The (100) face of BaAg₂GeS₄ [I4̄2m, No. 121] (top layer 2 S, then BaAg₂Ge) was studied in r²SCAN, where its theoretical surface band gap equals 1.05 eV.

The (100) face of SrV₃O₇ [Pnma, No. 62] (top layer 2 O, then O) was studied in r²SCAN+U, where its theoretical surface band gap equals 1.90 eV.

Within r²SCAN+rVV10, the (101̄) face of BaP₂ [P2₁/c, No. 14] (top layer a half-occupied layer of Ba, then Ba and P) is found to have a theoretical surface band gap of 0.00 eV.

The (101̄1) face of MgIrF₆ [R3̄, No. 148] (top layer a half-occupied layer of Mg, then F) was studied in r²SCAN, where its theoretical surface band gap equals 0.15 eV.

Within r²SCAN+U, the (100) face of Ba₂MnTeO₆ [Fm3̄m, No. 225] (top layer a half-occupied layer of Ba, then O) is found to have a theoretical surface band gap of 1.24 eV.

Within r²SCAN, the (110) face of NiCoCr₄S₈ [F4̄3m, No. 216] (top layer a half-occupied layer of S, then a half-occupied layer of Cr, a half-occupied layer of S and NiCoCr₂S₄) is found to have a theoretical surface band gap of 0.00 eV.

The (010) face of ZnSnSbP [Cc, No. 9] (top layer Zn, then P) was studied in r²SCAN+rVV10, where its theoretical surface band gap equals 0.29 eV.

The (100) face of B3 beryllium telluride (top layer a half-occupied layer of Be, then Te) was studied in r²SCAN, where its theoretical surface band gap equals 1.89 eV.

The (111) face of ordered Sr₀.₂₅Ca₀.₇₅F₂ [Pm3̄m, No. 221] (top layer 4 F, then SrCa₃) was studied in r²SCAN, where its theoretical surface band gap equals 7.41 eV.

Within r²SCAN+rVV10, the (01-2) surface of C22H18CuLu2N2O18 [P-1] (ending in 2 H over H (out of HO), half a plane of C, O (out of HO), O and C3H) is found to have a theoretical surface band gap of 1.72 eV.

The (001) face of C₄H₁₄CdCl₄N₂ [P2₁/c, No. 14] (top layer HCl, then H) was studied in r²SCAN+rVV10, where its theoretical surface band gap equals 4.12 eV.

Within r²SCAN, the (101) face of MgRu₂O₆ [P4₂/mnm, No. 136] (top layer O, then RuO) is found to have a theoretical surface band gap of 0.00 eV.